Relaxed structures from a DFT study of interstitial Cu at the perfect screw dislocation in InP (F-43m)

They can include metastable forms and reference structures, such as a clean host or a free molecule. Learned potentials proposed many of the starting structures, and made any amorphous part.

The defect in the dipole's cell (CuIn288P288, charge +1), relaxed in r2SCAN:
577
Lattice="22.1075 -20.4519 2.0873 21.4886 20.4519 -2.0897 0 0 16.707" pbc="T T T"
In 31.325 10.64 -1.029
P 14.396 9.729 -0.799
P 28.899 9.845 -0.801
In 14.391 7.171 -0.706
P 26.487 6.432 -0.611
P 21.648 9.807 -0.568
In 16.804 10.592 -0.634
In 24.056 10.68 -0.614
P 16.804 13.15 -0.597
In 26.462 14.107 -0.639
P 19.249 6.378 -0.543
In 21.654 7.251 -0.524
P 24.051 13.236 -0.538
In 19.209 14.024 -0.505
In 19.275 3.826 -0.384
P 19.189 16.578 -0.337
In 21.589 17.463 -0.32
In 42.387 0.421 0.03
P 21.503 20.008 -0.019
In 6.026 0.497 0.108
In 31.291 0.449 0.331
P 26.745 -3.806 0.417
In 14.696 -3.074 0.412
P 5.921 3.036 0.417
In 37.43 3.76 0.446
In 29.157 -2.942 0.519
P 35.024 2.841 0.622
P 12.346 -4.048 0.737
In 8.329 3.847 0.68
In 12.285 -6.565 0.816
P 8.331 6.415 0.786
P 31.632 -7.221 0.869
In 32.565 7.212 0.899
P 10.75 9.775 1.025
P 32.552 9.773 1.019
In 10.747 7.209 1.135
P 9.839 -7.255 1.18
In 30.116 3.869 1.238
P 30.138 6.415 1.196
In 34.036 -6.403 1.258
In 13.176 10.574 1.26
In 27.692 10.7 1.319
P 34.008 -3.815 1.382
P 13.229 2.892 1.379
P 15.613 6.343 1.42
P 27.698 13.26 1.412
P 11.148 -0.615 1.52
In 18.023 7.205 1.53
In 25.275 7.285 1.484
P 18.018 9.763 1.471
P 25.279 9.84 1.46
In 20.425 10.635 1.522
In 15.588 13.992 1.483
P 4.944 -3.787 1.645
In 7.341 -2.878 1.565
P 27.729 2.986 1.597
In 15.624 3.784 1.582
P 22.871 6.407 1.569
P 20.416 13.191 1.583
In 22.823 14.064 1.571
In 36.443 -3.048 1.66
P 20.487 2.967 1.735
In 22.883 3.852 1.725
P 22.79 16.616 1.752
P 36.296 -0.502 2.03
In 13.456 0.383 2.002
In 27.694 0.426 1.969
P 18.194 -0.467 2.11
P 25.322 -0.428 2.061
In 20.584 0.422 2.057
In 38.726 0.387 2.107
In 2.392 0.456 2.086
P 7.238 -0.357 2.175
P 20.818 -17.483 2.404
In 23.219 -16.597 2.413
P 23.092 -3.841 2.393
In 18.276 -3.016 2.386
P 15.879 -3.895 2.526
In 25.491 -2.962 2.451
P 38.661 2.926 2.5
In 4.724 3.877 2.523
P 23.188 -14.043 2.564
In 18.34 -13.255 2.603
In 25.595 -13.175 2.646
In 20.737 -9.824 2.614
P 20.723 -7.267 2.56
In 23.129 -6.394 2.57
P 15.927 -14.131 2.707
P 18.328 -10.697 2.666
P 25.591 -10.614 2.674
P 28.003 -7.18 2.728
In 15.891 -6.45 2.665
P 30.46 -3.76 2.721
In 11.036 -3.02 2.696
In 27.998 -9.742 2.818
P 9.554 3.124 2.84
In 33.803 3.777 2.812
In 13.486 -9.862 2.88
P 13.487 -7.309 2.919
In 30.425 -6.338 2.915
P 33.791 6.341 2.941
In 9.485 0.588 3.09
In 31.333 10.661 3.144
In 31.263 0.585 3.224
P 35.293 -7.323 3.32
In 8.628 -6.334 3.313
P 31.358 3.123 3.338
P 11.985 6.347 3.275
In 28.919 7.256 3.339
In 11.988 3.775 3.394
P 14.383 9.761 3.398
P 28.917 9.819 3.367
P 8.664 -3.762 3.515
In 32.833 -3.042 3.55
In 14.394 7.197 3.481
In 16.799 10.604 3.547
In 26.461 14.094 3.532
P 19.241 6.359 3.634
P 26.503 6.43 3.555
P 21.646 9.796 3.607
In 24.054 10.668 3.562
P 16.791 13.164 3.588
P 24.051 13.224 3.635
P 37.687 -3.903 3.722
P 16.849 2.921 3.718
In 26.517 3.878 3.681
In 21.646 7.239 3.651
In 19.199 14.033 3.678
In 3.704 -2.952 3.781
P 24.118 3.003 3.819
In 19.255 3.802 3.796
In 40.086 -3.02 3.85
P 19.166 16.589 3.852
In 21.569 17.472 3.866
P 40.013 -0.471 4.131
P 29.011 -0.367 4.067
In 16.888 0.384 4.135
In 24.167 0.458 4.132
P 14.452 -0.488 4.248
P 3.536 -0.418 4.167
P 21.796 -0.444 4.157
In 35.278 0.385 4.248
In 42.404 0.421 4.172
P 21.465 20.018 4.176
In 5.909 0.455 4.251
P 24.432 -17.451 4.482
In 19.584 -16.645 4.514
P 19.492 -3.874 4.483
In 21.887 -2.99 4.461
In 19.517 -6.427 4.645
P 26.734 -3.788 4.588
In 14.63 -3.033 4.587
P 5.947 3.018 4.596
In 37.445 3.785 4.638
P 19.558 -14.089 4.676
P 26.806 -14.02 4.74
In 21.967 -13.21 4.658
P 21.956 -10.652 4.705
In 24.366 -9.781 4.748
P 17.114 -7.301 4.737
P 24.356 -7.221 4.678
In 29.131 -2.891 4.671
P 32.97 -0.625 4.715
In 14.721 -13.277 4.83
In 17.122 -9.855 4.769
In 26.765 -6.349 4.78
P 35.041 2.895 4.828
In 29.213 -13.17 4.928
P 14.716 -10.726 4.924
P 29.209 -10.614 4.923
P 12.191 -3.781 4.886
In 8.329 3.965 4.902
P 31.635 -7.25 5.047
In 12.229 -6.374 4.985
P 8.318 6.498 4.976
In 32.555 7.219 5.074
In 31.63 -9.811 5.158
P 10.752 9.795 5.205
P 32.551 9.779 5.191
In 10.756 7.23 5.31
P 9.833 -7.225 5.36
In 34.084 -6.575 5.415
P 30.133 6.428 5.419
P 34.146 -4.055 5.51
In 30.113 3.874 5.495
In 13.171 10.599 5.478
In 27.69 10.68 5.481
P 13.212 2.828 5.591
P 15.609 6.316 5.595
P 18.019 9.756 5.642
P 25.278 9.826 5.634
P 27.682 13.238 5.587
In 7.366 -2.925 5.714
P 22.874 6.405 5.742
In 18.017 7.195 5.705
In 25.281 7.27 5.654
In 20.427 10.632 5.695
In 15.58 13.993 5.68
In 22.832 14.068 5.741
P 4.954 -3.805 5.815
In 36.499 -3.083 5.832
P 27.715 3.042 5.792
In 15.611 3.75 5.77
P 20.425 13.19 5.752
P 20.496 2.967 5.905
In 22.895 3.853 5.89
P 22.808 16.624 5.916
In 9.461 0.551 6.041
In 27.769 0.504 6.102
P 18.187 -0.479 6.206
P 36.575 -0.539 6.207
P 25.389 -0.402 6.238
In 20.566 0.42 6.195
P 7.123 -0.419 6.301
In 38.91 0.4 6.283
In 2.373 0.455 6.301
In 13.352 0.344 6.435
In 18.262 -3.022 6.543
P 20.812 -17.487 6.573
In 23.213 -16.604 6.582
P 23.107 -3.829 6.58
In 25.505 -2.941 6.634
P 23.188 -14.049 6.738
P 20.731 -7.258 6.744
P 15.868 -3.908 6.657
P 38.695 2.929 6.671
In 4.72 3.877 6.673
In 18.345 -13.244 6.783
In 25.594 -13.176 6.823
P 25.584 -10.619 6.849
In 20.743 -9.816 6.795
In 15.888 -6.462 6.823
In 23.138 -6.385 6.751
P 15.934 -14.112 6.897
P 18.334 -10.687 6.851
P 27.985 -7.205 6.897
P 30.406 -3.799 6.859
In 13.483 -9.861 7.016
In 27.996 -9.766 6.989
P 13.476 -7.306 7.015
P 32.989 -0.644 6.962
P 9.544 2.987 6.97
In 33.772 3.789 7.004
In 30.399 -6.363 7.076
In 11.041 -3.131 7.128
P 33.774 6.35 7.12
In 31.324 10.644 7.323
P 11.971 6.342 7.445
In 8.606 -6.358 7.503
In 32.833 -3.158 7.474
In 11.94 3.775 7.545
In 28.897 7.29 7.521
P 35.271 -7.292 7.578
P 11.149 -0.615 7.611
P 31.347 3.031 7.574
P 14.4 9.725 7.566
P 28.902 9.839 7.551
P 8.613 -3.8 7.728
P 26.494 6.431 7.742
In 14.392 7.167 7.653
In 16.807 10.592 7.723
In 24.062 10.676 7.734
In 26.466 14.102 7.707
P 19.254 6.377 7.81
In 21.659 7.249 7.826
P 21.652 9.805 7.783
P 16.807 13.15 7.761
P 24.055 13.233 7.812
In 19.211 14.024 7.85
P 37.662 -3.904 7.947
In 3.722 -2.938 7.947
P 16.884 2.935 7.9
In 26.5 3.88 7.889
In 40.062 -3.021 8.05
P 24.103 3.004 8
In 19.279 3.825 7.967
P 19.189 16.578 8.017
In 21.588 17.462 8.034
In 35.18 0.344 8.176
P 3.626 -0.399 8.341
P 21.756 -0.436 8.325
P 28.873 -0.421 8.268
In 17.097 0.407 8.309
In 24.142 0.457 8.282
In 31.19 0.573 8.283
P 21.501 20.008 8.334
P 14.768 -0.532 8.4
P 39.984 -0.478 8.395
In 42.373 0.418 8.39
In 6.026 0.498 8.462
In 21.869 -2.982 8.633
P 24.424 -17.447 8.659
In 19.604 -16.63 8.692
P 19.47 -3.865 8.655
In 21.976 -13.207 8.833
In 19.505 -6.421 8.821
P 26.739 -3.8 8.768
In 14.697 -3.073 8.766
P 5.922 3.037 8.77
In 37.431 3.756 8.794
P 19.569 -14.079 8.851
P 26.81 -14.016 8.917
P 21.962 -10.651 8.882
In 17.109 -9.848 8.947
In 24.37 -9.782 8.927
P 17.097 -7.29 8.916
P 24.359 -7.224 8.857
In 29.148 -2.933 8.865
In 14.706 -13.255 9.009
In 26.767 -6.358 8.957
P 35.023 2.833 8.964
In 8.329 3.851 9.033
In 29.211 -13.144 9.138
P 14.691 -10.693 9.101
P 29.216 -10.587 9.112
P 12.346 -4.047 9.091
P 8.332 6.419 9.139
P 31.63 -7.208 9.222
In 12.285 -6.564 9.17
In 31.641 -9.782 9.341
In 32.561 7.232 9.26
P 10.752 9.783 9.376
P 32.553 9.789 9.375
P 9.839 -7.252 9.533
In 10.749 7.214 9.487
In 34.022 -6.354 9.607
P 30.125 6.478 9.598
In 13.173 10.595 9.61
P 33.966 -3.746 9.735
P 13.23 2.892 9.733
In 30.094 3.947 9.664
In 27.693 10.704 9.667
P 15.617 6.341 9.776
In 25.277 7.286 9.834
P 18.022 9.762 9.824
P 25.281 9.841 9.813
P 27.698 13.264 9.763
In 15.587 14.007 9.834
In 7.343 -2.879 9.916
P 11.15 -0.614 9.873
In 15.626 3.781 9.936
P 22.874 6.408 9.922
In 18.026 7.204 9.882
In 20.43 10.633 9.874
P 20.421 13.19 9.935
In 22.828 14.063 9.921
P 4.947 -3.791 9.995
In 36.419 -3.029 10.016
P 27.723 3.014 9.977
P 20.49 2.967 10.088
In 22.885 3.853 10.074
P 22.794 16.615 10.102
In 27.667 0.456 10.338
P 36.223 -0.485 10.388
P 25.309 -0.423 10.412
In 13.457 0.383 10.356
In 20.586 0.423 10.417
In 2.39 0.457 10.438
P 18.197 -0.466 10.467
P 7.24 -0.358 10.527
In 38.678 0.384 10.466
P 23.091 -3.839 10.747
In 18.278 -3.015 10.74
P 20.817 -17.485 10.754
In 23.218 -16.597 10.765
In 25.489 -2.958 10.806
P 38.665 2.926 10.847
P 23.188 -14.042 10.917
P 20.724 -7.266 10.913
In 23.129 -6.393 10.924
P 15.881 -3.893 10.88
In 4.725 3.879 10.876
In 18.338 -13.257 10.956
In 25.596 -13.172 10.999
P 18.328 -10.699 11.019
P 25.593 -10.61 11.027
In 20.737 -9.824 10.968
In 15.893 -6.447 11.018
In 11.037 -3.019 11.05
P 15.925 -14.135 11.056
P 28.005 -7.17 11.081
P 30.441 -3.735 11.073
In 13.489 -9.856 11.234
In 28.001 -9.734 11.171
In 31.199 0.482 11.23
P 9.555 3.126 11.193
In 33.806 3.774 11.15
P 13.489 -7.303 11.273
In 30.428 -6.326 11.27
P 33.791 6.338 11.287
In 9.486 0.589 11.442
In 31.334 10.67 11.501
P 11.986 6.35 11.626
P 35.287 -7.295 11.661
In 8.629 -6.332 11.667
P 31.368 3.075 11.737
In 11.989 3.777 11.746
In 28.897 7.305 11.713
P 14.384 9.768 11.741
P 28.909 9.857 11.735
In 14.394 7.202 11.83
P 8.665 -3.759 11.868
In 32.776 -2.936 11.918
P 26.494 6.444 11.919
In 16.8 10.608 11.896
In 24.054 10.67 11.915
P 16.793 13.168 11.934
In 26.461 14.097 11.884
In 26.489 3.893 12.043
P 19.242 6.359 11.988
In 21.646 7.24 12.003
P 21.647 9.796 11.961
P 24.052 13.226 11.989
In 19.202 14.035 12.027
P 37.679 -3.888 12.069
In 3.707 -2.953 12.131
P 16.85 2.921 12.072
In 19.255 3.802 12.148
In 40.083 -3.016 12.201
P 24.103 3.003 12.177
P 19.17 16.591 12.198
In 21.573 17.473 12.215
P 29.02 -0.365 12.397
P 40.002 -0.466 12.476
P 3.539 -0.418 12.517
P 21.806 -0.441 12.517
In 16.889 0.384 12.49
In 42.396 0.423 12.52
In 24.18 0.458 12.502
P 21.467 20.019 12.52
P 14.453 -0.487 12.603
In 35.232 0.395 12.648
In 5.91 0.456 12.602
P 24.432 -17.449 12.835
P 19.494 -3.872 12.837
In 21.889 -2.988 12.818
In 19.587 -16.647 12.863
P 26.723 -3.79 12.946
In 14.631 -3.032 12.941
P 5.947 3.019 12.949
P 19.559 -14.09 13.028
In 21.967 -13.21 13.011
P 24.356 -7.22 13.032
In 19.518 -6.426 12.999
In 29.113 -2.888 13.034
In 37.472 3.8 12.984
P 26.807 -14.017 13.093
P 21.957 -10.652 13.058
In 17.123 -9.855 13.121
In 24.367 -9.781 13.102
P 17.115 -7.301 13.09
In 26.764 -6.351 13.138
In 14.724 -13.279 13.181
P 12.192 -3.778 13.24
P 35.072 2.921 13.163
In 29.215 -13.166 13.28
P 14.717 -10.728 13.276
P 29.213 -10.608 13.275
In 12.231 -6.37 13.339
P 32.865 -0.406 13.318
In 8.329 3.966 13.255
P 8.319 6.5 13.329
P 31.637 -7.238 13.398
In 32.574 7.218 13.426
In 31.634 -9.803 13.51
P 32.553 9.778 13.544
Cu 31.78 1.666 13.623
P 10.753 9.797 13.555
P 9.834 -7.217 13.716
In 34.076 -6.521 13.743
In 10.757 7.232 13.661
P 34.136 -3.982 13.833
P 30.138 6.464 13.776
In 13.17 10.612 13.815
In 27.68 10.7 13.846
P 13.212 2.829 13.944
In 30.04 3.936 13.852
P 15.608 6.318 13.944
P 27.679 13.253 13.947
In 25.269 7.279 14.015
P 18.018 9.758 13.992
P 25.273 9.834 13.992
In 20.426 10.633 14.048
In 15.582 13.995 14.025
In 7.367 -2.923 14.068
In 15.611 3.752 14.122
P 22.866 6.408 14.099
In 18.016 7.197 14.056
P 20.424 13.191 14.104
In 22.832 14.069 14.094
P 4.955 -3.802 14.167
In 36.508 -3.053 14.184
P 27.685 3.042 14.152
In 22.883 3.856 14.247
P 20.489 2.966 14.26
P 22.807 16.625 14.269
In 9.461 0.552 14.394
In 27.837 0.504 14.481
P 18.189 -0.479 14.561
P 36.578 -0.517 14.571
P 25.433 -0.391 14.597
In 20.57 0.419 14.552
In 38.915 0.413 14.631
In 2.375 0.455 14.65
P 7.123 -0.417 14.653
In 13.351 0.345 14.789
P 20.811 -17.485 14.927
In 23.212 -16.604 14.936
P 23.111 -3.823 14.936
In 18.263 -3.022 14.898
P 15.868 -3.908 15.011
In 25.509 -2.932 14.998
P 38.7 2.939 15.028
In 4.719 3.875 15.027
P 23.188 -14.049 15.091
In 18.352 -13.236 15.136
In 20.746 -9.812 15.148
P 20.734 -7.254 15.097
In 23.141 -6.381 15.106
P 15.943 -14.101 15.249
In 25.594 -13.177 15.176
P 18.337 -10.681 15.204
P 25.584 -10.62 15.202
In 15.89 -6.462 15.177
P 30.414 -3.804 15.214
In 27.996 -9.769 15.343
P 27.986 -7.209 15.252
P 9.544 2.987 15.322
In 33.787 3.764 15.338
In 13.486 -9.861 15.369
P 13.477 -7.306 15.368
In 30.399 -6.365 15.433
In 11.041 -3.129 15.482
P 33.02 -0.677 15.533
P 33.778 6.328 15.47
P 31.405 2.801 15.758
P 11.97 6.343 15.797
P 35.269 -7.276 15.902
In 8.607 -6.354 15.86
In 32.848 -3.197 15.86
In 11.94 3.776 15.898
In 28.885 7.3 15.88
P 11.148 -0.614 15.965
P 8.613 -3.797 16.083
P 37.673 -3.902 16.287
In 3.722 -2.938 16.3
P 16.881 2.936 16.254
In 26.478 3.881 16.251
In 40.072 -3.018 16.397
P 24.088 3 16.354
P 28.937 -0.43 16.636
In 35.216 0.346 16.579
In 24.16 0.452 16.635
P 40.003 -0.474 16.733
P 3.625 -0.399 16.693
P 21.767 -0.435 16.678
In 17.095 0.408 16.661
P 14.766 -0.533 16.753
P 24.423 -17.448 17.012
In 19.608 -16.626 17.048
P 19.47 -3.865 17.009
In 21.87 -2.982 16.988
P 19.571 -14.076 17.205
In 21.978 -13.206 17.187
P 21.963 -10.65 17.235
P 24.359 -7.226 17.211
In 19.505 -6.421 17.175
P 26.808 -14.019 17.271
In 17.108 -9.85 17.301
In 24.371 -9.783 17.28
P 17.097 -7.291 17.27
In 26.767 -6.362 17.312
In 14.708 -13.261 17.364
In 29.21 -13.149 17.491
P 14.69 -10.698 17.454
P 29.214 -10.593 17.466
In 31.64 -9.791 17.695
